When the reaction WF6 → WF5* + F* at a full inhibitor layer of acetylacetone (enol) (bound by Hacac + NH2* → C5H7O2* + NH3; 3.4 per nm²) on amorphous Si3N4 with 4.3 NH2 and 4.3 NH per nm² (1.16 nm² cell, gas at 10 Pa) is calculated with transition-state theory on HSE06-D3(BJ)//r2SCAN+rVV10 (remark: not checked against measurements; from a constrained structure, not a true saddle; its edge-sharing tetrahedra may be unusually reactive; one patch of a glass that a learned potential made; the slab has a lower form; with estimated vibrations), the Arrhenius activation energy for reaction from the adsorbed state (400 °C) is 1.69 eV, the log10 k_fwd (k_fwd in s⁻¹, adsorbed reactant) at 400 °C is 0.0, the log10 kr (reverse reaction, kr in s⁻¹) at 400 °C is 4.9 and the base-10 logarithm of the per-site forward rate in s⁻¹ at 400 °C, assuming no reverse reaction is -10.0.

We ran transition-state theory on HSE06-D3(BJ)//r2SCAN+rVV10 on the reaction O-H* + HfCpCl3 → O-Hf(C5H5)Cl2* + HCl (HfCpCl3 = trichloro(cyclopentadienyl)hafnium) on methylated amorphous SiO2 (a model of SiOCH), with 2.8 Si-CH3 and 1.4 OH per nm² (1.45 nm² cell, gas at 10 Pa) (remark: r2SCAN+rVV10 missed its lab check on sticking probabilities; one patch of a glass that a learned potential made; the slab may have a lower form) and found that its Arrhenius activation energy for reaction from the adsorbed state (250 °C) is 0.36 eV, its log10 k_fwd (k_fwd in s⁻¹, adsorbed reactant) at 250 °C is 9.3, its log10 kr (reverse reaction, kr in s⁻¹) at 250 °C is 8.8 and its log10 γ (γ = reaction probability per collision) at 250 °C is -1.7.